Computed values

Formula  Space group  Functional  Remark  Energy of formation [eV/atom]
Sc₂GeTe  R3̄m, no. 166  hybrid DFT (HSE06)  doubtful: it includes the strain energy of another functional's geometry  -1.19
Ga₂Ni₃Ge  P3̄m1, no. 164  DFT (r2SCAN)  -  -0.24
Ti2Au2CuZnAl2  P-4m2  r2SCAN+SOC  doubtful: it includes the strain energy of another functional's geometry  -0.37
Mo₂NbZrGe₂  P4mm, no. 99  TM  -  -0.50